DFT results

HfZrO4 (Pc), Ga on Hf's site next to N on O's site, polar orthorhombic phase, Hf and Zr in alternate (001) planes, charge +3, spin 1/2, on the O site with 1 Hf and 2 Zr at a mean 2.11 Å, about C1 symmetry, nucleus: O with 1 Ga at 1.88 Å, 2 Zr at 2.17 to 2.27 Å and 1 Hf at 2.25 Å, 2.83 Å from the atom with the most spin by DD-PBE0 on HSE06 geometries => ¹⁷O Fermi contact term -2.44 MHz, A_dip(¹⁷O) (A∥ = A_iso + 2A_dip) -2.18 MHz, ¹⁷O NQCC -2.23 MHz, Voronoi spin population of the atom 0.012 electrons
beta-gallia (C2/m), Ir atom occupying a Ga lattice site (Ir_Ga), charge +1, spin 1/2, on the Ga site with 6 O at a mean 2.00 Å, about Cs symmetry, nucleus: O with 3 Ga at 1.91 to 2.14 Å and 1 Ir at 1.99 Å, 1.99 Å from the atom with the most spin by DFT-HSE06 => ¹⁷O Fermi contact term -1.04 MHz, A_dip(¹⁷O) (A∥ = A_iso + 2A_dip) -5.86 MHz, ¹⁷O NQCC 3.55 MHz, quadrupolar asymmetry parameter ηQ 0.88, Voronoi spin population of the atom 0.032 electrons, p-orbital spin population in the atom's PAW sphere 0.015 electrons